DFT results

When Tl2TeO6 (space group P321) is calculated with r²SCAN+rVV10, the E_form is -1.0 eV/atom.
We ran r²SCAN on orthorhombic WBa2O5 (space group Pnma) and found that its E_form is -3.0 eV/atom.
When monoclinic Ga2Te2Se (space group Cc) is calculated with r²SCAN+rVV10, the E_form is -0.5 eV/atom.
When Ag2InGaS4 (space group I-4) is calculated with r²SCAN, the E_form is -0.6 eV/atom.